Simulation summary

## (100) ZrTiSiGe surface in P2_1/m, monoclinic, 9.7 Å thick film
GGA-PBEsol results
mean NN distance: 2.563 Å
slab thickness between the outermost nuclei: 8.873 Å
min. internuclear distance: 2.491 Å

## (001) B27 TiSi surface, 5.0 Å thick film
GGA-PBE results
mean NN distance: 2.472 Å
slab thickness between the outermost nuclei: 4.351 Å
min. internuclear distance: 2.386 Å

## (100) LiTaO3 surface in Cmcm, orthorhombic, 13.2 Å thick film
GGA-PBEsol results
mean NN distance: 1.893 Å
slab thickness between the outermost nuclei: 12.59 Å
min. internuclear distance: 1.794 Å

## (110) MoGeSi surface in I4mm, tetragonal, 4.6 Å thick film
LDA results
mean NN distance: 2.505 Å
slab thickness between the outermost nuclei: 2.542 Å
min. internuclear distance: 2.456 Å

## PtS2 in P-3m1, trigonal, nanosheet, 1L nanosheet
PBE+D3(BJ) results
mean NN distance: 2.390 Å
z_max − z_min of the atomic positions: 2.483 Å
a-axis length: 3.537 Å

## (11-20) Ga2NAs surface in R3m, rhombohedral, 7.3 Å thick film
GGA-PBE results
mean NN distance: 2.064 Å
slab thickness between the outermost nuclei: 6.685 Å
min. internuclear distance: 1.904 Å

## (10-10) WTiN2 surface in P-3m1, trigonal, 7.3 Å thick film
GGA-PBEsol results
mean NN distance: 2.071 Å
slab thickness between the outermost nuclei: 6.118 Å
min. internuclear distance: 1.993 Å

## (001) Ta2NbSi6 surface in C222, orthorhombic, 13.2 Å thick film
GGA-PBE results
mean NN distance: 2.594 Å
slab thickness between the outermost nuclei: 11.20 Å
min. internuclear distance: 2.541 Å

## (100) AgCoGaO3 surface in Pmn2_1, orthorhombic, 8.0 Å thick film
GGA-PBE results
mean NN distance: 1.969 Å
slab thickness between the outermost nuclei: 7.522 Å
min. internuclear distance: 1.827 Å

## CoNiSi4 in Pmmn, (100) surface, 7.6 Å film
GGA-PBE results
mean NN distance: 2.321 Å
slab thickness between the outermost nuclei: 5.857 Å
min. internuclear distance: 2.296 Å

## CoCu in C2/m, (100) surface, 20.6 Å film
GGA-PBE results
mean NN distance: 2.431 Å
slab thickness between the outermost nuclei: 18.63 Å
min. internuclear distance: 2.316 Å

## 1T'-MoTe2, nanosheet, 1L nanosheet
PBE+D3(BJ) results
mean NN distance: 2.731 Å
z_max − z_min of the atomic positions: 4.141 Å
a-axis length: 3.371 Å
lattice parameter b: 6.353 Å